Crystal	Symmetry	Theory	Calculated band gap Eg [eV]
CsHSe	P21/m	HSE06	3.69